First-principles data

MACE-MPA-0 (machine-learned potential) gives tetragonal MnCoP$_2$ (P4/mmm, #123) (at 6 GPa) a G$_{Hill}$ of 99.93 GPa, a Young's modulus (Voigt–Reuss–Hill average) of 277.8 GPa, a ν$_{VRH}$ of 0.390, a longitudinal sound speed in the polycrystalline material of 8.617 km/s, a transverse sound velocity v$_t$ of the polycrystalline aggregate of 3.659 km/s and a θ$_D$ from the mean sound velocity of 575.9 K.
SevenNet-0 (machine-learned potential) predicts that cubic LiYbRhSb (F$\bar{4}$3m, #216) has a G$_{Hill}$ of 30.02 GPa, a Young's modulus (Voigt–Reuss–Hill average) of 80.70 GPa, an elastic constant C$_{11}$ of 108.7 GPa, an elastic constant C$_{12}$ of 75.20 GPa, an elastic constant C$_{44}$ of 44.35 GPa and a ν$_{VRH}$ of 0.344.
MACE-MPA-0 (machine-learned potential) gives rhombohedral CaLa$_2$CoO$_6$ (R$\bar{3}$, #148) a G$_{Hill}$ of 30.49 GPa, a Young's modulus (Voigt–Reuss–Hill average) of 83.78 GPa, an elastic constant C$_{11}$ of 173.2 GPa, an elastic constant C$_{12}$ of 89.10 GPa, an elastic constant C$_{13}$ of 72.01 GPa and an elastic constant C$_{33}$ of 183.7 GPa.
SevenNet-0 (machine-learned potential) gives rhombohedral BiAlBr$_6$ (R$\bar{3}$, #148) a G$_{Hill}$ of 12.82 GPa, a Young's modulus (Voigt–Reuss–Hill average) of 30.52 GPa, an elastic constant C$_{11}$ of 29.21 GPa, an elastic constant C$_{12}$ of 2.78 GPa, an elastic constant C$_{13}$ of 12.29 GPa and an elastic constant C$_{33}$ of 41.91 GPa.
PET-OMat-S (machine-learned potential) predicts that tetragonal SrMgLiSi$_2$ (P4$_2$/mmc, #131) has a G$_{Hill}$ of 36.90 GPa, a Young's modulus (Voigt–Reuss–Hill average) of 87.10 GPa, an elastic constant C$_{11}$ of 81.00 GPa, an elastic constant C$_{12}$ of 26.25 GPa, an elastic constant C$_{13}$ of 24.28 GPa and an elastic constant C$_{33}$ of 97.95 GPa.
GGA-PBEsol gives orthorhombic Hg$_3$ZnSe$_4$ (Amm2, #38) a G$_{Hill}$ of 16.23 GPa, a Young's modulus (Voigt–Reuss–Hill average) of 44.23 GPa, a ν$_{VRH}$ of 0.363, a longitudinal sound speed in the polycrystalline material of 3.171 km/s, a transverse sound velocity v$_t$ of the polycrystalline aggregate of 1.472 km/s and a θ$_D$ from the mean sound velocity of 164.1 K.
SevenNet-0 (machine-learned potential) gives Ca2ScAsO6 (Fm-3m) a G$_{Hill}$ of 74.02 GPa, a Young's modulus (Voigt–Reuss–Hill average) of 194.9 GPa, an elastic constant C$_{11}$ of 314.8 GPa, an elastic constant C$_{12}$ of 107.9 GPa, an elastic constant C$_{44}$ of 59.01 GPa and a ν$_{VRH}$ of 0.316.
r²SCAN gives CrIr (P4/mmm) (on the lattice of VIr) (remark: doubtful) a G$_{Hill}$ of 133.8 GPa, a Young's modulus (Voigt–Reuss–Hill average) of 330.1 GPa, an elastic constant C$_{11}$ of 424.1 GPa, a ν$_{VRH}$ of 0.234, a longitudinal sound speed in the polycrystalline material of 5.102 km/s and a transverse sound velocity v$_t$ of the polycrystalline aggregate of 3.007 km/s.
PET-MAD-S 1.6 (machine-learned potential) gives orthorhombic TlSbF$_8$ (Amm2, #38) a G$_{Hill}$ of 16.38 GPa, a Young's modulus (Voigt–Reuss–Hill average) of 44.25 GPa, a ν$_{VRH}$ of 0.351, a longitudinal sound speed in the polycrystalline material of 3.519 km/s, a transverse sound velocity v$_t$ of the polycrystalline aggregate of 1.685 km/s and a θ$_D$ from the mean sound velocity of 235.4 K.
r2SCAN+D3(BJ) predicts that ZrP2O6H2 (P-3m1) has a G$_{Hill}$ of 28.48 GPa, a Young's modulus (Voigt–Reuss–Hill average) of 70.69 GPa, an elastic constant C$_{11}$ of 189.7 GPa, an elastic constant C$_{12}$ of 59.62 GPa and an elastic constant C$_{13}$ of 20.27 GPa.
SevenNet-l3i5 (machine-learned potential) gives hexagonal Pt$_2$Te (P6$_3$/mmc, #194) a G$_{Hill}$ of 30.48 GPa, a Young's modulus (Voigt–Reuss–Hill average) of 85.48 GPa, an elastic constant C$_{11}$ of 182.8 GPa, an elastic constant C$_{12}$ of 136.2 GPa, an elastic constant C$_{13}$ of 122.6 GPa and an elastic constant C$_{33}$ of 181.7 GPa.
MACE-MPA-0 (machine-learned potential) predicts that ZrRuOsAl (F-43m) (on the lattice of ZrRuFeAl) has a G$_{Hill}$ of 120.0 GPa, a Young's modulus (Voigt–Reuss–Hill average) of 313.1 GPa, an elastic constant C$_{11}$ of 446.1 GPa, an elastic constant C$_{12}$ of 178.7 GPa, an elastic constant C$_{44}$ of 111.6 GPa and a ν$_{VRH}$ of 0.305.
SevenNet-0 (machine-learned potential) predicts that orthorhombic AgAu$_2$In (Cmc2$_1$, #36) (remark: doubtful: it relaxed to a cell whose proportions differ from the given one's by over 8%) has a G$_{Hill}$ of 6.56 GPa, a Young's modulus (Voigt–Reuss–Hill average) of 19.15 GPa, a ν$_{VRH}$ of 0.459, a longitudinal sound speed in the polycrystalline material of 2.588 km/s, a transverse sound velocity v$_t$ of the polycrystalline aggregate of 0.711 km/s and a θ$_D$ from the mean sound velocity of 89.38 K.
SevenNet-l3i5 (machine-learned potential) gives tetragonal LaCu$_2$O$_4$ (I4$_1$/a, #88) a G$_{Hill}$ of 41.17 GPa, a Young's modulus (Voigt–Reuss–Hill average) of 112.5 GPa, an elastic constant C$_{11}$ of 177.3 GPa, an elastic constant C$_{12}$ of 96.57 GPa, an elastic constant C$_{13}$ of 111.6 GPa and an elastic constant C$_{33}$ of 320.7 GPa.
PET-OMat-S (machine-learned potential) predicts that monoclinic FeIr$_4$ (C2/m, #12) has a G$_{Hill}$ of 194.2 GPa, a Young's modulus (Voigt–Reuss–Hill average) of 454.3 GPa, a ν$_{VRH}$ of 0.170, a longitudinal sound speed in the polycrystalline material of 4.961 km/s, a transverse sound velocity v$_t$ of the polycrystalline aggregate of 3.128 km/s and a θ$_D$ from the mean sound velocity of 427.3 K.
PET-OMat-S (machine-learned potential) gives Mn3Fe6Ni4Pd2 (P-1) a G$_{Hill}$ of 75.25 GPa, a Young's modulus (Voigt–Reuss–Hill average) of 182.1 GPa, a ν$_{VRH}$ of 0.210, a longitudinal sound speed in the polycrystalline material of 4.769 km/s, a transverse sound velocity v$_t$ of the polycrystalline aggregate of 2.889 km/s and a θ$_D$ from the mean sound velocity of 419.5 K.
GGA-PBEsol gives MgSn4S5 (I4/m) (remark: doubtful: the cell is unstable against strain in DFT) a G$_{Hill}$ of 21.28 GPa, a Young's modulus (Voigt–Reuss–Hill average) of 56.47 GPa, an elastic constant C$_{11}$ of 117.0 GPa, an elastic constant C$_{12}$ of 27.16 GPa, an elastic constant C$_{13}$ of 16.82 GPa and an elastic constant C$_{33}$ of 134.1 GPa.
PET-OMat-S (machine-learned potential) predicts that rhombohedral Hf$_3$Co$_4$Al (R$\bar{3}$m, #166) has a G$_{Hill}$ of 76.66 GPa, a Young's modulus (Voigt–Reuss–Hill average) of 197.2 GPa, an elastic constant C$_{11}$ of 256.4 GPa, an elastic constant C$_{12}$ of 99.57 GPa, an elastic constant C$_{13}$ of 104.3 GPa and an elastic constant C$_{33}$ of 253.2 GPa.
WC predicts that rock-salt CsCl has a G$_{Hill}$ of 6.53 GPa, a Young's modulus (Voigt–Reuss–Hill average) of 16.93 GPa, an elastic constant C$_{11}$ of 31.77 GPa, an elastic constant C$_{12}$ of 4.95 GPa and an elastic constant C$_{44}$ of 3.85 GPa. Experiment gives CsCl (CsCl structure, Pm-3m) a shear modulus of 9.91 GPa (polycrystal, 298 K, Voigt-Reuss-Hill average of single-crystal constants, from single-crystal elastic constants). Experiment gives CsCl (Pm-3m) a Young's modulus of 25 GPa.
HSE gives cubic Ca$_3$CoO (Pm$\bar{3}$m, #221) (remark: doubtful) a G$_{Hill}$ of 30.83 GPa, a Young's modulus (Voigt–Reuss–Hill average) of 76.05 GPa, an elastic constant C$_{11}$ of 77.27 GPa, an elastic constant C$_{12}$ of 32.69 GPa, an elastic constant C$_{44}$ of 38.31 GPa and a ν$_{VRH}$ of 0.233.
SevenNet-l3i5 (machine-learned potential) predicts that Hf2OBr5 (I4/mmm) has a G$_{Hill}$ of 22.58 GPa, a Young's modulus (Voigt–Reuss–Hill average) of 58.00 GPa, a ν$_{VRH}$ of 0.284, a longitudinal sound speed in the polycrystalline material of 3.931 km/s, a transverse sound velocity v$_t$ of the polycrystalline aggregate of 2.159 km/s and a θ$_D$ from the mean sound velocity of 223.2 K.
SevenNet-0 (machine-learned potential) gives trigonal Al6Pt2CoRu (P3m1, #156) a G$_{Hill}$ of 36.84 GPa, a Young's modulus (Voigt–Reuss–Hill average) of 101.6 GPa, an elastic constant C$_{11}$ of 194.4 GPa, an elastic constant C$_{12}$ of 125.9 GPa, an elastic constant C$_{13}$ of 100.8 GPa and an elastic constant C$_{33}$ of 220.0 GPa.
SevenNet-0 (machine-learned potential) gives tetragonal BaLa$_5$Se$_8$ (I$\bar{4}$, #82) (on the lattice of BaLa5S8) a G$_{Hill}$ of 32.21 GPa, a Young's modulus (Voigt–Reuss–Hill average) of 87.41 GPa, an elastic constant C$_{11}$ of 159.6 GPa, an elastic constant C$_{12}$ of 68.85 GPa, an elastic constant C$_{13}$ of 70.92 GPa and an elastic constant C$_{33}$ of 175.3 GPa.
PET-OMat-S (machine-learned potential) predicts that cubic UPt$_4$Ag (F$\bar{4}$3m, #216) has a G$_{Hill}$ of 87.37 GPa, a Young's modulus (Voigt–Reuss–Hill average) of 225.2 GPa, an elastic constant C$_{11}$ of 262.4 GPa, an elastic constant C$_{12}$ of 135.5 GPa, an elastic constant C$_{44}$ of 108.2 GPa and a ν$_{VRH}$ of 0.289.
SevenNet-0 (machine-learned potential) predicts that monoclinic Ba$_2$Cu$_2$Cd$_2$O$_5$ (C2/m, #12) has a G$_{Hill}$ of 25.22 GPa, a Young's modulus (Voigt–Reuss–Hill average) of 68.30 GPa, a ν$_{VRH}$ of 0.354, a longitudinal sound speed in the polycrystalline material of 4.094 km/s, a transverse sound velocity v$_t$ of the polycrystalline aggregate of 1.947 km/s and a θ$_D$ from the mean sound velocity of 258.6 K.
PET-OMat-S (machine-learned potential) gives orthorhombic Ti$_5$Tl$_3$ (Cmmm, #65) a G$_{Hill}$ of 26.18 GPa, a Young's modulus (Voigt–Reuss–Hill average) of 71.86 GPa, a ν$_{VRH}$ of 0.372, a longitudinal sound speed in the polycrystalline material of 3.747 km/s, a transverse sound velocity v$_t$ of the polycrystalline aggregate of 1.691 km/s and a θ$_D$ from the mean sound velocity of 211.6 K.
rev-vdW-DF2 predicts that monoclinic ZrHfSe$_2$Te$_2$ (P2/m, #10) has a G$_{Hill}$ of 20.41 GPa, a Young's modulus (Voigt–Reuss–Hill average) of 49.99 GPa and a ν$_{VRH}$ of 0.225.
GGA-PBEsol gives rhombohedral SrZrO$_3$ (R$\bar{3}$, #148) a G$_{Hill}$ of 50.87 GPa, a Young's modulus (Voigt–Reuss–Hill average) of 134.2 GPa, an elastic constant C$_{11}$ of 234.2 GPa, an elastic constant C$_{12}$ of 122.3 GPa and an elastic constant C$_{13}$ of 71.89 GPa. In the lab, SrZrO3 (perovskite, Pnma) shows a Young's modulus of 170 GPa.
HSEsol gives rhombohedral ScCr$_2$AlO$_6$ (R3, #146) a G$_{Hill}$ of 123.7 GPa, a Young's modulus (Voigt–Reuss–Hill average) of 317.2 GPa, an elastic constant C$_{11}$ of 411.5 GPa, an elastic constant C$_{12}$ of 181.8 GPa, an elastic constant C$_{13}$ of 160.5 GPa and an elastic constant C$_{33}$ of 364.6 GPa.
EAM (force field) predicts that Fe3Pt2Ni3 (R3m) has a G$_{Hill}$ of 47.55 GPa, a Young's modulus (Voigt–Reuss–Hill average) of 129.6 GPa, an elastic constant C$_{11}$ of 251.3 GPa, an elastic constant C$_{12}$ of 129.4 GPa, an elastic constant C$_{13}$ of 96.89 GPa and an elastic constant C$_{33}$ of 261.6 GPa.
MACE-MPA-0 (machine-learned potential) gives tetragonal WIr$_3$Ni$_4$ (I4/mmm, #139) a G$_{Hill}$ of 114.0 GPa, a Young's modulus (Voigt–Reuss–Hill average) of 300.5 GPa, an elastic constant C$_{11}$ of 406.5 GPa, an elastic constant C$_{12}$ of 231.1 GPa, an elastic constant C$_{13}$ of 217.1 GPa and an elastic constant C$_{33}$ of 344.1 GPa.
EAM (force field) predicts that tetragonal Ag$_8$Fe (I4/mmm, #139) (remark: not the ground state) has a G$_{Hill}$ of 37.27 GPa, a Young's modulus (Voigt–Reuss–Hill average) of 101.0 GPa, an elastic constant C$_{11}$ of 175.4 GPa, an elastic constant C$_{12}$ of 68.84 GPa, an elastic constant C$_{13}$ of 102.1 GPa and an elastic constant C$_{33}$ of 145.4 GPa.